DFT results

bare TiN(100) surface, reaction ZnEt* → Zn* + Et* (further dissociation; following ZnEt2 → ZnEt* + Et*; the grafted Zn is bonded to one N of the surface), 1.16 nm² supercell by r2SCAN+rVV10 -> d(Zn–C) at the TS (bond cleaved) 2.41 angstrom, lower limit of the transition-state imaginary frequency 46 cm⁻¹